Calculated properties

r2SCAN+rVV10 run on GaAs(100)-(2 × 2) As-dimer surface, each dimer holding one H, etch step *Ga + *AsH + HCl(g) + H2O(g) → *Ga-Cl + *AsH-H + H2O(g) (HCl splitting its H-Cl bond over Ga and AsH, with H2O as the proton's relay), surface unit cell of 1.28 nm² finished: gallium-chlorine distance in the transition-state geometry, for the bond that forms = 2.57 Å, oxygen-hydrogen distance in the transition-state geometry, for the bond that forms = 1.04 Å, arsenic-hydrogen distance in the transition-state geometry, for the bond that forms = 2.10 Å, r(Cl-H) at the TS, bond broken = 1.84 Å, r(O-H) at the TS, bond broken = 1.05 Å, lower bound on the imaginary-mode wavenumber of the transition state = 35 1/cm
G0W0@ωB97X-D3(BJ)//ωB97X-D3(BJ) run on gaseous SiF(NMe2)2, name: bis(dimethylamido)fluorosilicon (remark: not checked against measurements) finished: ionisation energy of occupied level 1, counted from the highest, degenerate levels grouped = 7.7 eV, ionisation energy of occupied level 2, counted from the highest, degenerate levels grouped = 9.0 eV, ionisation energy of occupied level 3, counted from the highest, degenerate levels grouped = 9.1 eV, ionisation energy of occupied level 4, counted from the highest, degenerate levels grouped = 9.8 eV, ionisation energy of occupied level 5, counted from the highest, degenerate levels grouped = 12.5 eV, ionisation energy of occupied level 6, counted from the highest, degenerate levels grouped = 13.3 eV
rev-vdW-DF2 run on O3 adsorbed on Ir(211) already carrying 1.8 CH2CHCH2 adsorbates per square nanometre, 1.09 nm² surface supercell (remark: a stray imaginary mode, so a lower structure may lie near; an adsorbed state may be short-lived; it may split as it lands) finished: net atoms-in-molecules (AIM) charge of the adsorbate = -0.85 e, adsorbate-induced work function change = 0.53 eV, upper end of the adsorbate's harmonic vibrational spectrum = 719 1/cm
r2SCAN run on amorphous 2:1:1 indium-gallium-zinc oxide, O atom (neighbours In at 2.12 Å (which has 5 O), In at 2.19 Å (6 O), In at 2.20 Å (6 O), In at 2.24 Å (6 O)), quenched sample no. 8, free of defects (remark: not checked against measurements; a learned potential made the glass) finished: initial-state O 1s binding energy relative to the average for oxygen in the defect-free film = -0.04 eV